When Ti(OH)$_{3}$-OTi(OH)$_{3}$ + NH$_{2}$OH(aq) (Ti–O cleavage, attack via the etchant's O, TiO$_{2}$ cluster model) (explicit solvation by 3 further H2O, 1 mol dm⁻³ etchant, mechanism in which the metal first coordinates the new ligand) is calculated with PBE0-D3(BJ)/SMD//B3LYP-D4 (remark: this method missed its lab check; the metal has fewer neighbors than in many solids, so may react far more easily than its film; the metal may hold too few waters; ωB97M-V's barriers on metals are below measured ones; forms with a further bridge, which can be much lower, were left out), the Gibbs energy of activation at 25 °C taken as the largest increase from the reactants or any preceding minimum is 46.5 kJ/mol and the log10 k (Eyring, per bond, k in s⁻¹, 25 °C, 1 M etchant) is 4.6.
We ran binary-encounter-Bethe (BEB) theory on Hartree-Fock orbitals with an ωB97M-V threshold on gaseous SiCl3(hfac) (name: trichloro(hexafluoroacetylacetonato)silane) (remark: not checked against measurements) and found that its electron ionization (EI) cross-section peak energy is 96 eV.
When the reaction CpH* → (Cp)* + H* on Mo/Si-terminated tetragonal MoSi2(110) is calculated with r2SCAN+rVV10//rev-vdW-DF2 (remark: the same calculation in rev-vdW-DF2 missed its lab check; the barrier may be too low, as DFT didn't follow the whole path), the reaction barrier measured from the adsorbed reactant is 1.24 eV and the transition-state energy referenced to the vapour-phase reactant is -0.68 eV.
We ran r²SCAN on the Be$_{\mathrm{i}}$–P$_{\mathrm{N}}$ center in alpha-gallium nitride (charge +2, Cs symmetry, local vibrational mode: the 6th highest of 6, in a phonon gap) (remark: its lab check passed, but had no case like this) and found that its harmonic vibrational wavenumber is 432 cm^-1 and its harmonic LVM frequency for ¹⁵N instead of ¹⁴N at one nitrogen located 1.70 Å from the defect beryllium is 426 cm^-1.
We ran ωB97X-D3(BJ) on the transition state for the insertion reaction SiH$_{2}$I$_{2}$ + SiHCl → SiH$_{2}$ISiHClI in the gas phase (along the singlet reaction coordinate) and found that its Si-I distance (breaking bond) is 2.55 angstrom, its Mayer bond index of the breaking Si···I bond is 0.83, its Si–Si bond-forming distance is 2.54 angstrom, its Mayer bond index of the incipient Si–Si bond is 0.66, its length of the developing silicon–iodine bond is 2.66 angstrom and its Mayer bond order between the bond-forming Si and I atoms is 0.70.
When a C atom (in C4H11O2Si; bonded to 3 H and C; one of 2 alike) of the adsorbed product of the step O-Si(OEt)3* → O-SiH(OEt)2* + MeCH=O (earlier: Si(OEt)4 binds at O-H and loses OEt as EtOH) on α-cristobalite SiO$_{2}$(101) with 4.9 Q³ silanols/nm² (surface concentration Γ = 0.61 nm⁻²) is calculated with r2SCAN ΔSCF on r2SCAN+rVV10 geometries (remark: not checked against measurements; the product may have lower forms), the ΔE$_{B}$(C 1s) versus C bonded to 3 H and C in Si(OEt)4 vapour is 0.14 eV, the initial-state part of the C 1s shift (relative to C bonded to 3 H and C in gaseous Si(OEt)4) is 0.68 eV and the final-state (screening) part of the C 1s shift (relative to C bonded to 3 H and C in gaseous Si(OEt)4) is -0.54 eV.
When TaCl$_{5}$/wz-ZnO(10$\bar{1}$0) (clean) (adsorbed without dissociation, 0.75/nm²) is calculated with ωB97M-V//r2SCAN+rVV10 (remark: not checked against measurements; at best metastable, as a reacted form is lower in r2SCAN+rVV10; a bond of the surface opens), the adsorption energy (negative if bound) is -4.20 eV.
We ran HSE06+rVV10 on r2SCAN+rVV10 geometries on one Li adatom on freestanding monolayer h-BN with a single V_B, in-plane lattice expanded by 4% biaxially (remark: the same calculation in r2SCAN+rVV10 missed its lab check) and found that its adsorption energy at the most stable site, relative to the isolated atom (positive = bound) is 4.84 eV, its transition-state energy relative to the isolated atom, for passage through the sheet is -3.90 eV, its relative energy of the deepest site (zero: adatom on pristine sheet) is -4.69 eV and its transition-state energy of through-layer migration, adatom on the pristine layer as reference is -3.76 eV.
When a Ga dangling bond (backed by two As and one O) near the interface of Al2O3 on Ga-terminated GaAs(001) (0.5 Å into the GaAs from interface 2, the lower cation-terminated (001) face of GaAs against Al2O3, total charge 0, reaction: Ga• + HCl → Ga-Cl + H) is calculated with r2SCAN+rVV10 (remark: one path at one site in one model; an end point may not be fully relaxed; may include a change elsewhere in the stack; not checked against measurements), the reaction energy from isolated reactants to isolated products is 0.52 eV.
When the Si$_{\mathrm{Hf}}$–C$_{\mathrm{O}}$ center in monoclinic hafnium oxide in P2$_{1}$/c, no. 14 (O site with Hf coordination number 4 and average bond distance 2.20 Å, supercell moment 1 μB for charge -1, 0 μB for charge -2) is calculated with DD-r2SCAN (remark: one charge is never the lowest (negative U)), the generalised configuration coordinate offset ΔQ between the -1 and -2 charge states is 2.62 amu^½ Å and the largest atomic displacement between the -1 and -2 charge states is 0.12 angstrom.
When a Zn atom (bonded to 4 O; to 5 O without the defect; 3.25 Å from the defect) at interstitial H (charge -1; as a hydroxyl; nearest metals Zn at 2.7 Å, In at 2.7 Å, Zn at 2.8 Å, Zn at 3.1 Å and Zn at 3.1 Å) in indium zinc oxide (amorphous, 1 In per 2 Zn) is calculated with LAK on r2SCAN geometries (remark: such values missed their lab check; a learned potential made the glass; it may ionize in a larger cell; metals trap two of the electrons, and in HSE06 such forms are almost never as stable as charge +1; includes a lasting rearrangement of the glass), the QCC C_Q for Zn-67 is 35.0 MHz.
When a V$_{\mathrm{O}}$ center in theta-alumina in C2/m, no. 12 (O site with Al coordination number 3 and average bond distance 1.83 Å, supercell moment 0 μB for charge +2, 1 μB for charge +1) is calculated with HSE (remark: one charge is never the lowest (negative U); one vibration describes it poorly; from an extrapolated curve; such barriers missed their lab check, and real ones can be far lower), the classical electron-capture energy barrier from the crossing of the configuration-coordinate curves, initial charge +2 is 0.28 eV.